Calculated properties

Compound; Symmetry; Case; Method; Remark; Isotropic ¹H hyperfine coupling a [MHz]; Axial ¹H hyperfine coupling b (A∥ = a + 2b) [MHz]; Net spin on the atom (in its Voronoi cell) [electrons]
hafnium(IV) oxide; Pca21; C_O–H_i, charge 0, spin 1/2, on the O site with 3 Hf at a mean 2.10 Å, about C1 symmetry, nucleus: H with 1 C at 1.10 Å and 3 Hf at 2.41 to 2.55 Å, part of the defect, 1.1 Å from the atom with the most spin; DD-PBE0 on HSE06 geometries; "this charge is never the stable one; the electron may be partly the host's own"; -17.9; -15.8; 0.059
theta-aluminum(III) oxide; -; V_Al–H_i, charge 0, spin 1, on the Al site with 4 O at a mean 1.77 Å, about C1 symmetry, nucleus: H with 1 O at 0.97 Å, part of the defect, 6.21 Å from the atom with the most spin; DD-PBE0 on HSE06 geometries; -; -0.07; 1.73; 0.001
B1 magnesium monoxide; -; B_Mg–H_i, charge +1, spin 1/2, about Cs symmetry, nucleus: H with 1 O at 1.15 Å, part of the defect, 1.56 Å from the atom with the most spin; r2SCAN on HSE06 geometries; this charge is never the stable one; 211; 44.6; 0.264
baddeleyite (zirconium(IV) oxide); -; Sc_Zr–H_i, charge +1, spin 1/2, about C1 symmetry, nucleus: H with 1 O at 0.98 Å and 1 Sc at 2.28 Å, part of the defect, 2.66 Å from the atom with the most spin; HSE06 hybrid DFT; a lower, rearranged state exists; 0.30; 3.12; -0.001